Compound	Theory	Specific resistance [fΩ m²]
Σ9(221) grain boundary in Cu with substitutional S at the tight site	r²SCAN (our DFT code, on a learned potential's structure)	0.6864
Σ = 11 (332) boundary in copper	LDA (SIESTA, on a learned potential's structure, single-ζ)	0.1719